Calculated properties

HSE06 ΔSCF on r²SCAN+rVV10 geometries predicts that an O atom (in Cl3H2HfO2Y; bonded to 2 H and Y) of the adsorbed product of the step Y-O-H* + HfCl4 → Y-O-HfCl3* + HCl (earlier: YCp3 binds at O-H and loses Cp as CpH, then H2O replaces the grafted group's Cp with OH, releasing CpH (twice)) on OH-terminated α-cristobalite SiO2(101) bearing 4.9 single Si–OH groups per square nanometer (adsorbed at a surface density of 0.61 × 10¹⁴ per cm²) (remark: not checked against measurements; one OH had gained or lost an atom beforehand, which the equation doesn't show; the product may have lower forms) has a core-level O 1s binding-energy shift (relative to O bonded to 2 H in gaseous H2O) of -0.01 eV.
ωB97M-V//ωB97X-D3(BJ) gives the gas-phase dissociative ionization e⁻ + SeH(NH2) → Se(NH2) + H⁺ + 2 e⁻ (remark: not checked against measurements) a thermochemical threshold energy at 0 K of 16.22 eV.
ωB97M-V/C-PCM//B3LYP-D4 gives the aqueous hydrolysis of the Si-N bond of Si(NH2)3-N(SiH3)2 (Si3N4 cluster model) assisted by ethylenediamine (EDA) (3 extra explicit H2O, [etchant] = 1 M, associative pathway) (remark: this method missed its lab check) a Gibbs energy of the product complex relative to the separated reactants (25 °C) of -3.3 kJ/mol.
DFT-r2SCAN gives an O atom (bonded to 2 Ga and 2 Zn; 3.05 Å from the defect) at an O vacancy holding one H (charge -1; as H on metal; the missing O was bonded to 1 Ga and 3 Zn; nearest metals Zn at 1.4 Å, Zn at 1.9 Å, Zn at 2.0 Å, Ga at 2.3 Å and Zn at 3.3 Å) in a-GaZnO (Ga:Zn = 1:5) (remark: not checked against measurements; a learned potential made the glass; it may ionize in a larger cell; metals trap two of the electrons, and in HSE06 such forms are almost never as stable as charge +1; without the cell's charged background, about 0.2 eV higher per unit of positive charge; with the core hole its sign may differ) an initial-state O 1s binding-energy shift (relative to its element's mean in the defect-free film) of 0.63 eV and an initial-state O 1s binding-energy shift (relative to the same atom without the defect) of -0.14 eV.
one-shot HSE06 on r²SCAN+rVV10 orbitals and geometries gives a free-standing (111) slab of polar orthorhombic (Pca21) ZrO2 with 4 cation layers (P ∥ c, OH⁻(ads) on the P+ face and H⁺(ads) on the P− face, 1 of each per 46 Å² cell) (remark: not checked against measurements; sensitive to the arrangement of H; the k-mesh can miss a band edge) an ionisation energy (polarization's positive face) of 7.29 eV, an ionisation energy (polarization's negative face) of 6.96 eV, an electron affinity (polarization's positive face) of 1.97 eV, an electron affinity (polarization's negative face) of 1.63 eV and a theoretical band gap (counting any surface states) of 5.33 eV.
r²SCAN on HSE06 geometries gives a N-for-O substitution in alpha-quartz germanium dioxide (charge +1, spin 1, about C1 symmetry, nucleus: Ge with 3 O at 1.71 to 1.73 Å and 1 N at 1.93 Å, 1.93 Å from the atom with the most spin) (remark: a lower, rearranged state exists; the isotropic part lacks core polarization) an isotropic ⁷³Ge hyperfine coupling a of 9.82 MHz and an axial ⁷³Ge hyperfine coupling b (A∥ = a + 2b) of 0.42 MHz.
DFT-r2SCAN predicts that F at the Σ5 symmetric tilt grain boundary on the (310) plane with [001] tilt axis in fcc Rh (1 solute atom per 0.91 nm²) (remark: only its sign was checked against measurements) has a Rice-Wang change in the work of separation per solute atom (negative if embrittling) (solute at its most stable site on either fracture surface) of -2.67 eV and a change in the work of separation per area (solute at its most stable site on either fracture surface) of -0.47 J/m².
DD-r²SCAN gives interstitial H next to interstitial N in wurtzite GaN [P63mc] (in its lowest form at each charge) (remark: the pair may not be bound; not checked against measurements) a lowest principal value of the elastic dipole (positive if it expands the crystal) (charge +2, Fermi level at the valence band top) of 13.9 eV, a middle principal value of the elastic dipole (positive if it expands the crystal) (charge +2, Fermi level at the valence band top) of 18.5 eV and a highest principal value of the elastic dipole (positive if it expands the crystal) (charge +2, Fermi level at the valence band top) of 28.8 eV.
r²SCAN+rVV10 predicts that a surface Al atom (bonded to 4 O and F, and to O of the adsorbate; 1.7 Å below the adsorbate-free surface's top heavy atom) beside intact adsorbed acetic acid on amorphous Al2O3 with 7.2 F per nm² (coverage 0.90 per nm²) (remark: one small patch, and a learned potential made the glass; the surface is metastable, as it has a lower form) has a shortest bond length Al-O of 1.83 Å, a longest bond length Al-O of 2.15 Å, a bond length Al-F of 1.84 Å and a bond length Al-O (to the adsorbate) of 1.87 Å.
RPBE//rev-vdW-DF2 gives the reaction Mo(CH2CHCH2)Cp(CO)2* → MoCp(CO)2* + CH2CHCH2* on Mo(321) (remark: this method puts whole depositions too far uphill) a reaction energy (each species adsorbed separately) of -1.69 eV.
detailed balance with unit sticking on optB88-vdW//rev-vdW-DF2 predicts that H2O adsorbate on Al3Ti(110), Al-terminated (remark: the same calculation in rev-vdW-DF2 missed its lab check on binding energies) has a log10 of the desorption rate constant in s⁻¹ (200 °C) of 10.3, a log10 of the desorption rate constant in s⁻¹ (300 °C) of 11.0 and a log10 of the desorption rate constant in s⁻¹ (400 °C) of 11.5.
transition-state theory with Eckart tunneling on ωB97M-V//ωB97X-D3(BJ) predicts that the O-transfer channel of the gas-phase Pt(CH3)2 + N2O reaction leading to PtO(CH3)2 + N2 (remark: this method missed its lab check on rates) has a log10 of the rate constant in cm³ molecule⁻¹ s⁻¹ (100 °C, high-pressure limit) of -27.7, a log10 of the rate constant in cm³ molecule⁻¹ s⁻¹ (200 °C, high-pressure limit) of -24.5, a log10 of the rate constant in cm³ molecule⁻¹ s⁻¹ (300 °C, high-pressure limit) of -22.4 and a log10 of the rate constant in cm³ molecule⁻¹ s⁻¹ (400 °C, high-pressure limit) of -20.9.
r²SCAN-D4//ωB97X-D3(BJ) gives the gas-phase dissociative electron attachment e⁻ + Rh(C5Me5)(CO) → Rh(CO)⁻ + C5Me5 (remark: not checked against measurements; a ground state's spin is unsure) a thermochemical threshold energy at 0 K of 1.58 eV.
DFT-r2SCAN predicts that amorphous InGaZnO4 with one added Y atom (charge state q = +3, arithmetic mean over cells) (remark: a learned potential made the glass) has a Bader charge of Y (at the start of migration) of 2.28 e, a net spin moment (at the start of migration) of 0 μB, a distance from Y to its nearest atom (at the start of migration) of 2.15 Å and a strain energy of the glass (at the start of migration) of 5.04 eV.
scalar-relativistic Hartree-Fock gives a neutral Ne atom interacting with a neutral Ti atom in vacuum (spin-polarized (unrestricted), lowest state found) (remark: unlike r2SCAN's) a net number of unpaired spins (2 Å apart) of 2, a net number of unpaired spins (2.2 Å apart) of 2, a net number of unpaired spins (2.4 Å apart) of 2, a net number of unpaired spins (2.6 Å apart) of 2 and a net number of unpaired spins (2.8 Å apart) of 2.
DFT-r2SCAN predicts that an O atom (bonded to 4 In; 2.66 Å from the defect) at interstitial H (charge +1; as a hydroxyl; nearest metals In at 2.6 Å, In at 2.7 Å, In at 2.7 Å, In at 2.8 Å and In at 3.0 Å) in amorphous In-Zn oxide (In:Zn = 5:1) (remark: such values missed their lab check; a learned potential made the glass) has a quadrupole coupling C_Q of ¹⁷O of -2.60 MHz and a field-gradient asymmetry η of 0.72.
rev-vdW-DF2 gives TaH3Cp2 adsorbed on Si-terminated TaSi2(10-12) (remark: this method missed its lab check on binding energies) a harmonic free energy of adsorption at 10 Pa (200 °C) of -0.01 eV, a harmonic free energy of adsorption at 10 Pa (300 °C) of 0.27 eV and a harmonic free energy of adsorption at 10 Pa (400 °C) of 0.54 eV.
r²SCAN+rVV10 predicts that the reaction N(g) → N(surface) on initially bare Al(111), after adsorbing 1.2 N per nm² (0.83 nm² cell) (remark: this method missed its lab check; a rebuilt layer, which a real surface needn't reach) has a mean reaction energy (from zero up to this coverage) of -6.20 eV.
ωB97M-V//ωB97X-D3(BJ) predicts that the gas-phase dissociative electron attachment e⁻ + ReO2Cl2 → ReO2Cl⁻ + Cl (remark: not checked against measurements) has a thermochemical threshold energy at 0 K of 0.61 eV.
CCSD(T)//ωB97X-D3(BJ) gives the gas-phase dissociative electron attachment e⁻ + RuO3F → RuO3⁻ + F (remark: not checked against measurements; some of this molecule's thresholds have a large triples correction) a thermochemical threshold energy at 0 K of -0.03 eV.
optB88-vdW//rev-vdW-DF2 predicts that SiBr3I* → SiBr3* + I* on the Si-terminated C54-TiSi2(111) surface (remark: not checked against measurements) has a reaction energy (each species adsorbed separately) of -1.20 eV.
transition-state theory on r²SCAN+rVV10 gives the reaction Zr(NMe2)4 → C8H23N4Zr* + H* (by C-H scission; Zr(NMe2)4 = tetrakis(dimethylamido)zirconium) at a full inhibitor layer of aniline (bound by aniline → C6H6N* + ½ H2; 2.0 per nm²), less one molecule per cell, on pristine W(110) (lateral cell area 1.48 nm², under 10 Pa of gas) (remark: not checked against measurements; from a constrained structure, not a true saddle; with estimated vibrations) a log10 of the net rate per site in s⁻¹, ignoring competing reactions (150 °C) of 4.2, a log10 of the net rate per site in s⁻¹, ignoring competing reactions (250 °C) of 4.1 and a log10 of the net rate per site in s⁻¹, ignoring competing reactions (350 °C) of 4.1.
LAK on r²SCAN geometries gives an O atom (bonded to 2 In and 1 Ga; 3.09 Å from the defect) at an O vacancy (charge 0; the missing O was bonded to 2 In and 1 Ga; nearest metals In at 2.4 Å, In at 2.5 Å, Ga at 3.1 Å, Ga at 3.4 Å and In at 3.5 Å) in amorphous InGaZnO4 with a low mass density of 5.24 g cm⁻³ (remark: such values missed their lab check; a learned potential made the glass) a quadrupole coupling C_Q of ¹⁷O of 4.55 MHz.
DFT-r2SCAN predicts that wurtzite-structure GaN with 33.3% of its cation sites occupied by La ((0001) thin film under +2% biaxial strain, one quasirandom Ga32La16N48 supercell, monodomain state) (remark: the same calculation in r2SCAN+rVV10 missed its lab check; functionals disagree widely) has a piezoelectric constant d33,f of a clamped film (along its normal) of 5.72 pm/V.